crystal & space group & case & method & result \\
\hline
Li3Hg2In3Se8 & P-4 & - & PBE0 & calculated band-gap energy 2.34 eV \\
ScZrP2 & R-3m & - & DFT (PBEsol) & N(E) within ~0.2 eV of E_F 0.382 states/eV per atom; mean magnitude of the group velocity on the Fermi surface 6.208 10⁵ m/s \\
KNa2YCl6 & R3 & -3% biaxial strain in the (0001) plane & MN12-SX & calculated band-gap energy 6.30 eV \\
Mg2ScZn & I4/mmm & - & r2SCAN+rVV10 & N(E) within ~0.2 eV of E_F 0.420 states/eV per atom \\